| Compound | Case | Theory | Remark | Isotropic ⁷⁵As hyperfine coupling a [MHz] | Axial ⁷⁵As hyperfine coupling b (A∥ = a + 2b) [MHz] |
|---|---|---|---|---|---|
| gallium arsenide (GaAs) | interstitial iron, charge +2, spin 2, about C3v symmetry, nucleus: As with 4 Ga at 2.51 to 2.52 Å and 1 Fe at 2.61 Å, 2.61 Å from the atom with the most spin | HSE06 | the isotropic part lacks core polarization; in a test radical the isotropic part was over 25% off the all-electron value | 6.41 | -2.90 |